PET-MAD-S 1.6 (machine-learned potential) run on Al₃Ga₄InSb₈ (space group R3m, No. 160), +2.4% biaxial strain in the (10-10) plane finished: volume = 31 Å³/atom